a free-standing (10-10) film of 3 cation layers cut from wurtzite (P63mc) GaN, bare / HSE06 on r2SCAN+rVV10 geometries (remark: not checked against measurements; the k-mesh can miss a band edge) / average bulk-based EA of the two surfaces: 3.32 eV
rutile polymorph of TiO$_{2}$, (110) film strained 50% of the way to the lattice of RuO2, space group Cmm2 / LDA (remark: not checked against measurements) / strain energy with respect to the stress-free structure: 27.3 meV per formula unit / ⟨σ$_{∥}$⟩ (tension positive): 3.6 GPa / film in-plane strain set through the basal cell parameter (positive in tension): -1.33 % / in-plane strain ε$_{c}$ imposed through lattice constant c (tensile > 0): 2.71 %